According to r2SCAN+U shifted to the HSE06 gap, manganese(II) titanate [C2/m] has a static index of refraction (electronic only) of 2.13, an electronic dielectric constant of 4.54, a n at 589 nm of 2.20, a double refraction at long wavelengths of 0.049, a refractive-index anisotropy at 589 nm of 0.055 and a V-number of 22. In experiments on MnTiO3 (pyrophanite), the refractive index is 2.48 (at 589 nm, anisotropic crystal). In experiments on MnTiO3 (pyrophanite, R-3), the size of the birefringence is 0.27 (at 589 nm).
According to r2SCAN meta-GGA, Sr13Al14 [C2/m] has an average volume per atom of 29.9 Å^3/atom.
At the r2SCAN+U shifted to the HSE06 gap level, MgTi<sub>8</sub>O<sub>16</sub> [P1] shows a calculated energy difference ΔE (absorption onset minus band gap) of 0.13 eV, an optical absorption edge at 10 μm⁻¹ (direct transitions only) of 1.49 eV, a coefficient of direct absorption for 589 nm light of 11 per μm and a maximum theoretical PV efficiency for a 0.5-micrometer-thick absorber (direct absorption only) of 28.4 %.
According to r2SCAN meta-GGA, Ta<sub>4</sub>NbMo [C2/m] has a ρλ product along the least favorable axis of 10.9 ×10⁻¹⁶ Ω m².
At the r2SCAN+rVV10 level, C16H11BrO2 [P-1] shows a formation energy per atom of -0.11 eV/atom.
According to r2SCAN+U, MgMn(SeO<sub>4</sub>)<sub>2</sub> [I-4m2] has a largest sphere-integrated spin magnetisation of 4.33 μB.
At the r2SCAN+rVV10 level, RbBaTaO<sub>4</sub> [P2<sub>1</sub>/m] shows an oxygen 2p occupation number per atom of 5.0 and a normalized first moment of the occupied O 2p projected density of states about the VBM of -1.21 eV.
At the r2SCAN+rVV10 level, CaLa<sub>2</sub>MgO [P4/mmm] shows a hyperbolic bandwidth of 0.00 eV and a mean imaginary part of the interband dielectric function from 800 to 2500 nm of 26.
According to r2SCAN meta-GGA, Li<sub>2</sub>UZr<sub>2</sub>S<sub>6</sub> [C2/m] has a ρλ product along the least favorable axis of 85.1 ×10⁻¹⁶ Ω m².
At the r2SCAN meta-GGA level, BaCu<sub>2</sub>GeS<sub>4</sub> [P3<sub>1</sub>21] shows an electron density-of-states effective mass of 0.29 m_e, a 300 K effective density of conduction-band states N<sub>C</sub> of 4e+18 per cm³, a gap to the next-higher conduction band of 0.51 eV, an effective hole mass of 1.2 m_e, a density of states effective mass of holes of 1.5 m_e and a valence band effective density of states N<sub>v</sub> at 300 K of 4.7e+19 per cm³.
According to r2SCAN meta-GGA, Ni<sub>7</sub>InGe<sub>2</sub> [I4/mmm] has a mean Bader basin volume V<sub>Bader</sub> of Ni of 12.5 Å³, a mean Bader basin volume V<sub>Bader</sub> of In of 14.5 Å³ and a mean Bader basin volume V<sub>Bader</sub> of Ge of 13.6 Å³.
According to r2SCAN+rVV10, C<sub>20</sub>H<sub>16</sub>Cl<sub>2</sub>O<sub>4</sub>S<sub>2</sub> [P-1] has a mean Bader basin volume V<sub>Bader</sub> of C of 10.3 Å³, a mean Bader basin volume V<sub>Bader</sub> of H of 6.1 Å³, a mean Bader basin volume V<sub>Bader</sub> of O of 17.6 Å³, a mean Bader basin volume V<sub>Bader</sub> of S of 6.9 Å³ and a mean Bader basin volume V<sub>Bader</sub> of Cl of 30.6 Å³.
According to r2SCAN meta-GGA, LaNiIr [Imma] has a reflectance at a wavelength of 450 nm of 50 %, a reflectance at a wavelength of 550 nm of 51 %, a reflectance at a wavelength of 633 nm of 60 % and a reflectance at a wavelength of 650 nm of 62 %.
At the r2SCAN meta-GGA level, ordered Rb<sub>1.5</sub>K<sub>0.5</sub>TcO<sub>4</sub> [P-3m1] shows a first-neighbor distance r(Tc–O) of 1.74 Å, a first-neighbor distance r(K–O) of 2.62 Å and a first-neighbor distance r(Rb–O) of 2.69 Å.
According to r2SCAN+rVV10, C30H25BBr3N6Tl [R3] has an average Bader charge of Tl of 0.72 e, an average Bader charge of B of 2.19 e, an average Bader charge of C of 0.07 e, an average Bader charge of N of -0.91 e, an average Bader charge of H of 0.03 e and an average Bader charge of Br of -0.07 e.
At the r2SCAN meta-GGA level, RbAc<sub>2</sub>NpO<sub>6</sub>(O<sub>2</sub>) [P2/m] shows an effective mass of electrons of 5.80 m_e.
According to r2SCAN meta-GGA, the 99Ru Mössbauer resonance in HfRuGa<sub>5</sub> [P4/mmm] has an isomeric shift of ruthenium referred to Ru metal of -0.41 mm/s, a quadrupolar coupling constant at the Ru nucleus of 0.11 mm/s, a Ru-site V<sub>zz</sub> of 1.45 ×10²¹ V/m² and a η of the EFG at Ru of 0.00.
At the r2SCAN meta-GGA level, Nb<sub>4</sub>CrSi<sub>3</sub> [I4/mcm] shows a density of states at the Fermi energy of 0.40 per eV per atom.
According to r2SCAN meta-GGA, HfZrTiNi<sub>3</sub>PdAs<sub>4</sub> [Pm] has a formation energy per atom of -0.81 eV/atom.
According to r2SCAN meta-GGA, CdBe<sub>2</sub>F<sub>6</sub> [C2/c] has an electron effective mass along a direction 9° from [10−1] of 0.72 m_e and an electron mass transverse to that direction of 0.77 m_e.
At the r2SCAN meta-GGA level, the 119Sn Mössbauer resonance in Sc<sub>6</sub>AlSn<sub>2</sub> [P-62m] shows an isomeric shift of Sn referred to CaSnO<sub>3</sub> or SnO<sub>2</sub> of 1.76 mm/s, a quadrupole splitting (QS) at the Sn site of -0.60 mm/s, a Sn-site V<sub>zz</sub> of 7.23 ×10²¹ V/m² and a η of the EFG at Sn of 0.00.
According to r2SCAN meta-GGA, V<sub>3</sub>Ni<sub>4</sub>As<sub>4</sub> [Pm] has a shear modulus of 72.0 GPa, an E of 184 GPa, a Poisson's coefficient ν of 0.28, a theoretical density of 7.42 g/cm3, a K of 137 GPa and a universal anisotropy of 0.13.
At the r2SCAN meta-GGA level, Sc6MgAg5 [Immm] (remark: metallic, and in good metals electrons carry most of the heat) shows a bulk-to-shear modulus ratio of 2.42, a longitudinal speed of sound of 4.70 km/s, a transverse speed of sound of 2.43 km/s, a v<sub>m</sub> of 2.72 km/s, a Debye temperature (Θ<sub>D</sub>) of 296 K and a minimum lattice thermal conductivity κ<sub>min</sub> of 0.71 W/m-K.
According to r2SCAN meta-GGA, MgAg<sub>4</sub>Ga<sub>3</sub> [C2/m] has a hyperbolic bandwidth of 0.00 eV and a mean imaginary part of the interband dielectric function from 800 to 2500 nm of 54.